Calculated properties

When gas-phase silyl group transfer between CuCl and Si₂Cl₆ producing Cu(SiCl₃) and SiCl₄ is calculated with PW6B95-D3(BJ)//ωB97X-D3(BJ) (remark: not checked against measurements), the activation enthalpy at 298 K relative to the separated reactants on the singlet surface is -12.8 kJ mol⁻¹.
We ran CCSD(T)//PBE0-D3(BJ) on the gas-phase reaction Be(NEtMe)2 → Be(NHMe)(NEtMe) + C2H4 (remark: not checked against measurements) and found that its one-step enthalpic barrier at 298 K is 294.0 kJ mol⁻¹.
We ran rev-vdW-DF2//PBE0-D3(BJ) on the gas-phase reaction Si(CH3)3(OH) → Si(CH2)(CH3)2 + H2O (remark: the same calculation in ωB97M-V missed its lab check on main-group barriers; the saddle lies below the separated products) and found that its enthalpy barrier at 298 K for one step is 278.2 kJ mol⁻¹.
We ran ωB97M-V//PBE0-D3(BJ) on the gas-phase reaction Ca(OEt)2 → CaH(OEt) + MeCHO (remark: not checked against measurements; the saddle lies below the separated products) and found that its one-step enthalpic barrier at 298 K is 140.5 kJ mol⁻¹, its Gibbs free energy of activation at 298 K and 1 bar (one step) is 139 kJ mol⁻¹, its Gibbs free energy of activation at 500 K and 1 bar (one step) is 138 kJ mol⁻¹ and its Gibbs free energy of activation at 700 K and 1 bar (one step) is 138 kJ mol⁻¹.
When the gas-phase reaction MoO(OiPr)4 → Mo(O)H(OiPr)3 + Me2CO is calculated with r2SCAN-D4//ωB97M-V (remark: not checked against measurements), the one-step enthalpic barrier at 298 K is 156.0 kJ mol⁻¹.
We ran ωB97M-V//PBE0-D3(BJ) on the gas-phase reaction Ti(iPr)(OMe)3 → TiH(OMe)3 + propene (remark: not checked against measurements) and found that its one-step enthalpic barrier at 298 K is 147.4 kJ mol⁻¹, its Gibbs free energy of activation at 298 K and 1 bar (one step) is 153 kJ mol⁻¹, its Gibbs free energy of activation at 500 K and 1 bar (one step) is 155 kJ mol⁻¹ and its Gibbs free energy of activation at 700 K and 1 bar (one step) is 156 kJ mol⁻¹.
When the gas-phase reaction CoBr2 + SiH4 → CoHBr + SiH3Br is calculated with ωB97M-V//PBE0-D3(BJ) (remark: not checked against measurements; the saddle lies below the separated products; oxidative addition wasn't searched), the enthalpy of activation at 298 K (one step, relative to separated reactants) is 80.2 kJ mol⁻¹, the one-step Gibbs activation energy at 298 K and 1 bar with respect to the free reactants is 115 kJ mol⁻¹, the one-step Gibbs activation energy at 500 K and 1 bar with respect to the free reactants is 139 kJ mol⁻¹ and the one-step Gibbs activation energy at 700 K and 1 bar with respect to the free reactants is 163 kJ mol⁻¹.
We ran ωB97M(2)//ωB97M-V on the gas-phase reaction CoCp(C2H4)2 + NH3 → Co(NH2)(C2H4)2 + CpH (remark: not checked against measurements; far from the other functionals; the products need a change of spin; the barrier from the reactants' complex may be much higher) and found that its enthalpy of activation at 298 K (one step, relative to separated reactants) is 364.5 kJ mol⁻¹.
When the gas-phase reaction HfI4 + HOSiH2OSiH2OH → Hf(OSiH2OSiH2OH)I3 + HI (second reactant: a molecular model of a pair of neighbouring silanols; surface modeled: silica) is calculated with PW6B95-D3(BJ)//ωB97X-D3(BJ) (remark: not checked against measurements; a proton relay through the neighboring OH wasn't searched, and can be far lower; another of the model's groups binds in the highest saddle, which may lie too low), the activation enthalpy at 298 K relative to the separated reactants on the singlet surface is -62.2 kJ mol⁻¹.
We ran CCSD(T)//PBE0-D3(BJ) on the gas-phase reaction TaEt5 + NH3 → TaEt4(NH2) + C2H6 (remark: not checked against measurements; the barrier from the reactants' complex may be much higher) and found that its enthalpy of activation at 298 K (one step, relative to separated reactants) is 39.3 kJ mol⁻¹.
We ran PW6B95-D3(BJ)//ωB97X-D3(BJ) on the metathesis reaction MoF₆(g) + SiH₃N(CH₃)₂(g) → Mo(N(CH₃)₂)F₅(g) + SiH₃F(g) (remark: not checked against measurements) and found that its activation enthalpy at 298 K relative to the separated reactants on the singlet surface is -12.4 kJ mol⁻¹.
When the gas-phase reaction Al(iPr-amd)Cl2 → Al(CH3)Cl2 + CH3CH(CH3)NC(CH3)NCHCH3 (iPr-amd: N,N'-diisopropylacetamidinate) is calculated with r2SCAN+rVV10//PBE0-D3(BJ) (remark: the same calculation in ωB97M-V missed its lab check on main-group barriers; the saddle lies below the separated products; a bond opens before this saddle, over an unknown barrier), the enthalpy barrier at 298 K for one step is 235.6 kJ mol⁻¹.
We ran PBE0-D3(BJ)//ωB97X-D3(BJ) on the addition channel of the gas-phase MoOF₄ + HCl reaction leading to Mo(OH)ClF₄ (remark: not checked against measurements) and found that its activation enthalpy at 298 K relative to the separated reactants on the singlet surface is 96.8 kJ mol⁻¹.
When the addition channel of the gas-phase RuOF₄ + HCl reaction leading to Ru(OH)ClF₄ is calculated with PW6B95-D3(BJ)//ωB97X-D3(BJ) (remark: not checked against measurements; spin-contaminated), the Δ‡H at 298 K (triplet PES, referenced to separated reactants) is 114.6 kJ mol⁻¹.
When the gas-phase protolysis Al(C2H5)3 + HCl → Al(C2H5)2Cl + C2H6 is calculated with r2SCAN-D4//ωB97X-D3(BJ) (remark: the same calculation in ωB97M-V missed its lab check on activation energies), the activation enthalpy at 298 K relative to the separated reactants on the singlet surface is -26.8 kJ mol⁻¹.
When the gas-phase reaction W((CH3)3CN)2(N(CH3)2)2 → W((CH3)3CN)2(CH3NCH2) + HN(CH3)2 is calculated with r2SCAN+rVV10//PBE0-D3(BJ) (remark: the same calculation in ωB97M-V missed its lab check on main-group barriers; the saddle lies below the separated products), the enthalpy barrier at 298 K for one step is 172.8 kJ mol⁻¹.
When the gas-phase oxidative addition Ru(chd)(CO)2 + NH3 → RuH(NH2)(chd)(CO)2 (chd: 1,3-cyclohexadiene) is calculated with PW6B95-D3(BJ)//ωB97X-D3(BJ) (remark: the same calculation in ωB97M-V missed its lab check on activation energies; part of the path wasn't followed, so the barrier may be higher), the activation enthalpy at 298 K relative to the separated reactants on the singlet surface is 105.1 kJ mol⁻¹.
When the gas-phase reaction HfCl4 + cyclo[CH2SiH2CH2SiH2] → Hf(CH2SiH2CH2SiH2Cl)Cl3 (second reactant: a molecular model of a carbosilane ring of two Si; surface modeled: a low-k organosilicate) is calculated with r2SCAN-D4//ωB97X-D3(BJ) (remark: not checked against measurements; another of the model's groups binds in the highest saddle, which may lie too low), the activation enthalpy at 298 K relative to the separated reactants on the singlet surface is 95.4 kJ mol⁻¹.
When the gas-phase reaction CoCp2 + H2O → CoCp(OH) + CpH is calculated with r2SCAN-D4//PBE0-D3(BJ) (remark: not checked against measurements; the saddle lies below the separated products; a ground state's spin is unsure; the products need a change of spin; the barrier from the reactants' complex may be much higher), the enthalpy of activation at 298 K (one step, relative to separated reactants) is 96.9 kJ mol⁻¹.
We ran r2SCAN-D4//PBE0-D3(BJ) on the gas-phase reaction Lu(NEt2)3 → LuH(NEt2)2 + EtN=CHMe (remark: not checked against measurements; the saddle lies below the separated products) and found that its one-step enthalpic barrier at 298 K is 77.3 kJ mol⁻¹.
We ran ωB97M(2)//PBE0-D3(BJ) on the gas-phase reaction GeMe3(NHEt) → GeMe3(NH2) + C2H4 (remark: not checked against measurements) and found that its one-step enthalpic barrier at 298 K is 269.9 kJ mol⁻¹.
We ran PW6B95-D3(BJ)//ωB97X-D3(BJ) on the gas-phase abstraction YCl3 + H → YCl2 + HCl (remark: the same calculation in ωB97M-V missed its lab check on activation energies; the saddle lies below the separated products) and found that its doublet TS enthalpy relative to isolated reactants (T = 298 K) is 53.0 kJ mol⁻¹.
When the gas-phase reaction Al(N(CH3)2)2(MeCp) → AlH(N(CH3)2)2 + cyclo[C(CH2)CHCHCHCH] is calculated with r2SCAN-D4//PBE0-D3(BJ) (remark: the same calculation in ωB97M-V missed its lab check on main-group barriers; a bond opens before this saddle, over an unknown barrier), the enthalpy barrier at 298 K for one step is 189.1 kJ mol⁻¹.
When the gas-phase reaction Hacac → CH3CCC(CH3)O + H2O (Hacac: acetylacetone (enol)) is calculated with r2SCAN+rVV10//PBE0-D3(BJ) (remark: the same calculation in ωB97M-V missed its lab check on main-group barriers), the enthalpy barrier at 298 K for one step is 371.1 kJ mol⁻¹.
When the gas-phase reaction Ta(iBu)F4 → TaHF4 + Me2C=CH2 is calculated with ωB97M(2)//PBE0-D3(BJ) (remark: not checked against measurements; the saddle lies below the separated products), the one-step enthalpic barrier at 298 K is 112.0 kJ mol⁻¹.
We ran PBE0-D3(BJ) on the gas-phase reaction AlH3(NMe3) + H2O → AlH2(OH)(NMe3) + H2 (remark: not checked against measurements; the barrier from the reactants' complex may be much higher) and found that its enthalpy of activation at 298 K (one step, relative to separated reactants) is 21.8 kJ mol⁻¹ and its Eyring activation entropy of one step at 298 K and 1 bar, with separated reactants as reference is -141 J/(mol K).
We ran ωB97M(2)//PBE0-D3(BJ) on the gas-phase reaction SiF3(NHiPr) → SiF3(NH2) + propene (remark: not checked against measurements) and found that its one-step enthalpic barrier at 298 K is 301.1 kJ mol⁻¹.
We ran ωB97M-V//PBE0-D3(BJ) on the gas-phase reaction ZnCl(NiPr2) → ZnCl(NHiPr) + propene (remark: not checked against measurements) and found that its one-step enthalpic barrier at 298 K is 268.0 kJ mol⁻¹, its Gibbs free energy of activation at 298 K and 1 bar (one step) is 270 kJ mol⁻¹, its Gibbs free energy of activation at 500 K and 1 bar (one step) is 272 kJ mol⁻¹ and its Gibbs free energy of activation at 700 K and 1 bar (one step) is 273 kJ mol⁻¹.
We ran ωB97M(2)//ωB97M-V on the gas-phase reaction SeHCl → Se + HCl (remark: not checked against measurements; the products need a change of spin) and found that its one-step enthalpic barrier at 298 K is 196.5 kJ mol⁻¹.
When TiF₄ + N₂H₄ → Ti(NH₂NH)F₃ + HF (gas-phase protonolysis) is calculated with CCSD(T)//ωB97X-D3(BJ) (remark: the same calculation in ωB97M-V missed its lab check on activation energies; the saddle lies below the separated products; its basis overbinds saddles with such heavy atoms, so the barrier is probably too low), the activation enthalpy at 298 K relative to the separated reactants on the singlet surface is 22.4 kJ mol⁻¹.
We ran r2SCAN-D4//PBE0-D3(BJ) on the gas-phase reaction Al(iPr-amd)I2 → Al(CH3)I2 + CH3CH(CH3)NCNCH(CH3)CH3 (iPr-amd: N,N'-diisopropylacetamidinate) (remark: the same calculation in ωB97M-V missed its lab check on main-group barriers; the saddle lies below the separated products; a bond opens before this saddle, over an unknown barrier) and found that its enthalpy barrier at 298 K for one step is 234.7 kJ mol⁻¹.
We ran r2SCAN-D4//ωB97X-D3(BJ) on the gas-phase reaction HN(CH3)2 + SiH(NH2)3 → H2 + Si(NH2)3(N(CH3)2) (second reactant: a molecular model of a hydride on nitride; surface modeled: silicon nitride) (remark: not checked against measurements) and found that its activation enthalpy at 298 K relative to the separated reactants on the singlet surface is 92.8 kJ mol⁻¹.